Simulation summary

crystal	space group	case	functional	remark	result
gaseous AsClBr	-	name: bromochloroarsenic	binary-encounter-Bethe (BEB) theory on G0W0 levels//ωB97X-D3(BJ)	this method missed its lab check	peak total electron-impact ionization cross section 11.8 Å²
bare m-ZrO2(001) surface	-	ordered monolayer of the phosphonic acid C10H6F17O3P (R-PO(OH)2 → RPO3H* + H*, R = 1H,1H,2H,2H-perfluorodecyl, H* on a surface anion), 3.73 molecules per square nanometre, with 1 in the computational cell	r2SCAN+rVV10 on rev-vdW-DF2 geometries	not checked against measurements; the surface may rebuild to a lower form	reaction energy per molecule (from the uncoated surface and the gas, negative if favourable) -4.47 eV
relaxed Si0.25Ge0.75(001) capped with SiO2	-	Ge atom (bonded to 2 Si at 2.45 to 2.46 Å and 1 Ge at 2.54 Å; 0.0 Å from the defect's centre; 0.7 Å into the Si0.25Ge0.75 from the interface) at a Ge dangling bond (backed by two Si and one Ge) (charge -1; 0.7 Å into the Si0.25Ge0.75 from the interface) in a stack	r2SCAN ΔSCF on HSE06 geometries	atoms' shifts narrowly missed their lab check; one small model of the interface; the alloy is an ordered stand-in	core-level Ge 2p binding-energy shift (relative to the mean line inside the Si0.25Ge0.75 without the defect) -1.15 eV
amorphous Hf41Si11N48 with one Hf atom replaced by Rh	-	avg. over sites	DFT-r2SCAN	not checked against measurements; a learned potential made the glass; some hops don't start from their lowest state; only 1 site gave a value; sites were chosen for an easy hop of the host's atom	binding energy to a neighbouring Hf vacancy (positive if they attract) -0.39 eV; activation energy of the vacancy hop relative to Hf's own (barrier difference less binding) -0.61 eV
amorphous In-Ga mixed oxide with a molar In-to-Ga ratio of 2:1	-	H atom (of a hydroxyl; nearest O at 0.967 and 2.19 Å; its O has In at 2.15 Å (which has 5 O), In at 2.30 Å (7 O), In at 2.56 Å (7 O)) at interstitial H (charge -1; as a hydroxyl; nearest metals In at 2.6 Å, In at 2.6 Å, Ga at 2.8 Å, Ga at 2.9 Å and In at 2.9 Å)	HSE06 on r2SCAN geometries	such values missed their lab check, which had only other elements; a learned potential made the glass; it may ionize in a larger cell; metals trap two of the electrons, and in HSE06 such forms are almost never as stable as charge +1; includes a lasting rearrangement of the glass	quadrupole coupling C_Q of ²H 0.296 MHz; field-gradient asymmetry η 0.04
the gas-phase protolysis TaCl5 + HBr → TaBrCl4 + HCl	-	-	r2SCAN-D4//ωB97X-D3(BJ)	the same calculation in ωB97M-V missed its lab check on transition metals' reaction enthalpies	reaction enthalpy at 298 K 3.4 kJ/mol
gaseous WCp	-	name: (cyclopentadienyl)tungsten	binary-encounter-Bethe (BEB) theory on G0W0 levels//ωB97X-D3(BJ)	not checked against measurements; a ground state's spin is unsure; a structure keeps a stray imaginary mode	total electron-impact ionization cross section at 50 eV 19.7 Å²; total electron-impact ionization cross section at 70 eV 20.0 Å²; total electron-impact ionization cross section at 100 eV 18.9 Å²; total electron-impact ionization cross section at 200 eV 14.5 Å²; total electron-impact ionization cross section at 500 eV 8.33 Å²; total electron-impact ionization cross section at 1000 eV 5.01 Å²
regular near-interface Si-Si bond in SiO2/Si(001) after N addition (model 2)	-	1.9 Å from interface 1 on the Si side	TASK	one site in one model; its rebonding leaves an atom further out short of a bond; the same calculation in HSE06 missed its lab check	transition level above valence band of Si (0/-1) 0.93 eV
InAl3As4	P-43m	Nb atom occupying an In lattice site, chemically ordered alloy	r2SCAN with HSE06 band edges	less sure for a partly filled d or f shell; a charge may not be stable	transition level above valence band (+2/+1) 0.26 eV; transition level below conduction band (+2/+1) 1.89 eV
Pb diffusion along the coincidence interface of Rh(111) with Al-terminated α-Al2O3(0001)	-	matched at 3:1 surface cells, rotated by 30°, Al2O3 strained by -2.2% and -2.2%	RPBE	the same calculation in r2SCAN missed its lab check; an idealized interface; the cell's two interfaces act on each other across the thin layer	migration barrier of the pair of substitutional Pb and a vacancy on Rh sites (along [-101]) 1.80 eV; migration barrier of the pair of substitutional Pb and a vacancy on Rh sites (along [1-21]) 1.80 eV
stibnite Sb2S3	-	Mg interstitial defect	DFT-HSE06	a lower state may be missing; this method missed its lab check	transition level above valence band (+2/0) 1.33 eV; transition level below conduction band (+2/0) 0.51 eV
amorphous InGaZnO4 of low density (5.24 g/cm³)	-	In atom (bonded to 5 O; to 4 O without the defect; 3.56 Å from the defect) at interstitial H (charge +1; as a hydroxyl; nearest metals Ga at 2.4 Å, Ga at 2.6 Å, In at 2.8 Å, In at 3.1 Å and Zn at 3.3 Å)	HSE06 on r2SCAN geometries	such values missed their lab check, which had only other elements; a learned potential made the glass; includes a lasting rearrangement of the glass	quadrupole coupling C_Q of ¹¹⁵In 394 MHz
GaAs	-	B atom occupying a Ga lattice site complexed with a Cu atom occupying a Ga lattice site, charge 0, atom: Cu with 4 As at 2.37 to 2.40 Å, part of the defect	DFT-r2SCAN	the ground state's spin is unsure	Bader charge of Cu (ground state) 0.24 e
a Si dangling bond (backed by two C and one O) with added H near the interface of SiO2 on 3C-SiC(001)	-	0.7 Å into the 3C-SiC from interface 1	DFT-r2SCAN	one site in one model; a lower structure may be missing; the same calculation in HSE06 missed its lab check	binding energy (positive if bound) relative to a free H atom (charge 0 before and after) 3.78 eV; binding energy (positive if bound) relative to a free H atom (Fermi level at the VBM of 3C-SiC) 2.80 eV; binding energy (positive if bound) relative to a free H atom (Fermi level at mid-gap of 3C-SiC) 3.65 eV; binding energy (positive if bound) relative to a free H atom (Fermi level at the CBM of 3C-SiC) 3.78 eV
TiC	Fm-3m	Y atom occupying a Ti lattice site	RPBE on r2SCAN geometries	not checked against measurements	solution energy (against bulk Y and bulk Ti) 3.22 eV
rutile GeO2	-	Ru atom occupying a Ge lattice site, spin state with total moment 2 μB for defect charge 0 and 1 μB for defect charge -1	DFT-r2SCAN	such energies were too low in their lab check	vertical photoionization energy (electron release from charge -1) 0.91 eV; vertical emission energy if radiative (hole capture at charge -1) 1.59 eV
interstitial hydrogen near the interface between amorphous Al2O3 and the underlying amorphous Si3N4	-	z = 2.3 Å into a-Si3N4 (z = 0 at interface 2), nearest bonded atoms 1 N at q = +1 and 1 Si at q = -1, εF = ε_VBM of a-Si3N4, μ set by molecular H2	DFT-r2SCAN	one site in one model; not checked against measurements	formation energy (charge +1) -1.48 eV; formation energy (charge -1) 2.01 eV
rhombohedral BaTiO3	R3m	Rh on Ti's site, in the growth that favours it most, with chemical potentials relative to the elements of -0.9 eV for Rh and -8.59 eV for Ti	r2SCAN with HSE06 band edges	a lower state may be missing; not checked against measurements	formation energy with Fermi level at valence band top (charge +3) -1.89 eV
alpha-Al2O3	R-3c	Ca on Al's site next to F on O's site, charge -1, spin 1/2, about C1 symmetry, nucleus: O with 4 Al at 1.86 to 1.99 Å, 1.88 Å from the atom with the most spin	DFT-HSE06	this charge is never the stable one	net p spin on the atom (in its PAW sphere) 0.026 electrons
clean Rh(111) surface	-	F atom (in F5W; bonded to W; F-W 1.85 Å; one of 2 alike) of the adsorbed product of the step WF6 → WF5* + F*, coverage = 1.01/nm2	RPBE ΔSCF on r2SCAN+rVV10 geometries	not checked against measurements; the product may have lower forms	core-level F 1s binding-energy shift (relative to F bonded to W in gaseous WF6, after adding the adsorbate-free surface's work function) -3.76 eV
hydroxylated bixbyite In2O3(111), with 3.4 bridging OH per nm²	-	surface In atom (bonded to 5 O; 1.5 Å below the adsorbate-free surface's top heavy atom) beside the adsorbed product of the step O-H* + InMe3 → O-InMe2* + CH4, coverage 0.56 per nm²	r2SCAN on r2SCAN+rVV10 geometries	the product may have lower forms	Bader charge of In (ground state) 1.88 e; Bader charge of In (with the core hole, counting its charge) 2.28 e
amorphous In-Ga-Zn-O (In:Ga:Zn = 1:2:1)	-	In atom (bonded to 5 O and 1 H; to 6 O without the defect; 1.86 Å from the defect) at an O vacancy holding two H (charge 0; as two H on metals; the missing O was bonded to 2 In, 1 Ga and 1 Zn; nearest metals Zn at 2.1 Å, In at 2.2 Å, Ga at 2.3 Å, In at 2.4 Å and In at 3.3 Å)	LAK on r2SCAN geometries	such values missed their lab check, which had only other elements; a learned potential made the glass	quadrupole coupling C_Q of ¹¹⁵In 346 MHz
gaseous TeH(OtBu)	-	name: (tert-butoxo)hydridotellurium	PBE0-D3(BJ)//ωB97X-D3(BJ)	not checked against measurements; the ion is at best metastable	adiabatic ionization energy 7.85 eV
Si/Ce co-doped orthorhombic Pbcn Hf0.5Zr0.5O2 with 3.12% Si and 3.12% Ce on the cation sites	-	zero stress, one Hf15Zr15SiCeO64 special quasirandom structure (SQS)	r2SCAN+rVV10	not checked against measurements	shortest edge of the pseudocubic cell 4.962 Å; middle edge of the pseudocubic cell 5.176 Å; longest edge of the pseudocubic cell 5.632 Å
Ga2O3 in the amorphous phase	-	O atom (bonded to 3 Ga; 2.73 Å from the defect) at interstitial H (charge +1; as a hydroxyl; nearest metals Ga at 2.4 Å, Ga at 2.5 Å, Ga at 2.5 Å, Ga at 2.6 Å and Ga at 3.0 Å)	LAK on r2SCAN geometries	such values missed their lab check; a learned potential made the glass	quadrupole coupling C_Q of ¹⁷O 6.04 MHz
HfB2	P6/mmm	vanadium diffusion via vacancies, Hf sublattice, paired with V_Hf, rich limits at the elemental references or the onset of spontaneous vacancy formation, other compounds not considered	PBEsol on r2SCAN geometries	the same calculation in r2SCAN missed its lab check; may not be converged with the cell's size; diffusion in real samples may be far faster	activation energy of diffusion with equilibrium vacancies (Hf-rich) 10.97 eV; activation energy of diffusion with equilibrium vacancies (B-rich) 7.73 eV
amorphous In-Ga-Zn-O (In:Ga:Zn = 1:1:2)	-	Ga atom (with a share of the trapped electrons; neighbours O at 1.91, 1.94 and 1.94 Å; nearest metal Ga at 2.44 Å; 1.54 Å from the defect) at an O vacancy holding one H (charge -1; as H on metal; the missing O was bonded to 2 Ga and 1 Zn; nearest metals Ga at 1.5 Å, Ga at 1.7 Å, Zn at 2.1 Å, Zn at 3.2 Å and Zn at 3.4 Å)	HSE06 on r2SCAN geometries	such values missed their lab check; a learned potential made the glass; metals trap two of the electrons, and in HSE06 such forms are almost never as stable as charge +1	quadrupole coupling C_Q of ⁷¹Ga -30.0 MHz; field-gradient asymmetry η 0.23
Al-doped InP (F-43m, 6.1×10²⁰ cm⁻³, 3.12% of In sites substituted)	-	neutral dopants in a periodic supercell, lattice constants fixed at the undoped r2SCAN+rVV10 values, without SOC	DFT-r2SCAN	not checked against measurements	shift of the valence band edge on doping (aligned at the host's cores) -0.021 eV; spectral weight kept by the valence band edge 98 %; share of the valence band edge on Al 0.3 %; shift of the conduction band edge on doping (aligned at the host's cores) 0.010 eV; spectral weight kept by the conduction band edge 100 %; share of the conduction band edge on Al 0.8 %
6L WSe2 with layer sequence AbA–BcB–AbA–CaC–BcB–CaC (bottom to top)	-	bottom-up stacking notation, uppercase anions	DFT (LDA)	not checked against measurements	spacing between the facing atomic planes of layers 1 and 2 (from the bottom) 3.076 Å; spacing between the facing atomic planes of layers 2 and 3 (from the bottom) 3.086 Å; spacing between the facing atomic planes of layers 3 and 4 (from the bottom) 3.088 Å; spacing between the facing atomic planes of layers 4 and 5 (from the bottom) 3.087 Å; spacing between the facing atomic planes of layers 5 and 6 (from the bottom) 3.078 Å
reaction Al(CH3CH(CH2)CH3)3* → Al(CH3CH(CH2)CH3)2* + CH3CH(CH2)CH3* on Al/Ni-terminated NiAl(110) precovered with 1.8 acac per nm²	-	1.64 nm² cell, acac: acetylacetonate	harmonic transition-state theory on RPBE//rev-vdW-DF2	may be too fast, as any rise to the separated fragments isn't counted	log10 of the reaction probability per collision from the gas (300 °C, if the layer doesn't block it) -25.5
amorphous Ga-Zn mixed oxide with a molar Ga-to-Zn ratio of 1:1	-	Zn atom (bonded to 4 O and 1 H; to 4 O without the defect; 2.11 Å from the defect) at interstitial H (charge -1; as H on metal; nearest metals Ga at 1.5 Å, Zn at 2.1 Å, Ga at 2.7 Å, Zn at 2.9 Å and Ga at 3.1 Å)	DFT-r2SCAN	not checked against measurements; a learned potential made the glass; usually not the lowest form at this charge; without the cell's charged background, about 0.2 eV higher per unit of positive charge; with the core hole its sign may differ	initial-state Zn 1s binding-energy shift (relative to its element's mean in the defect-free film) 0.02 eV; initial-state Zn 1s binding-energy shift (relative to the same atom without the defect) 0.10 eV
Mo	Im-3m	substitutional Ir	DFT-r2SCAN	-	Bader charge of Ir -1.39 e; magnetic moment of Ir 0 μB; relaxation volume -1.4 Å³; shortest Ir-Mo distance 2.76 Å